Computed values

[revPBE] Co₃NiSiGe (space group Pm): density of states within about 0.4 eV of the Fermi level = 0.855 states/eV per atom, spin polarisation near the Fermi level = -31.32 %, largest spin moment on one atom = 0.801 μB
[r2SCAN meta-GGA] Ni₈Ge₃Si₅ (space group Pm), ε_biax = -2.25% in the (001) plane: density of states within about 0.4 eV of the Fermi level = 0.297 states/eV per atom, mean in-plane stress, positive in tension = -6.920 GPa